Simulation summary

AlN, Al-site Ti paired with Al-site Ga, charge 0, spin 1/2, about C1 symmetry, nucleus: N with 2 Al at 1.87 Å, 1 Ga at 1.93 Å and 1 Ti at 2.05 Å, 2.05 Å from the atom with the most spin
functional: r2SCAN on HSE06 geometries
remark: in a test radical the isotropic part was over 25% off the all-electron value
isotropic part of the nitrogen-14 hyperfine tensor: -1.91 MHz
¹⁴N anisotropic hyperfine constant b (A∥ = a + 2b): 0.94 MHz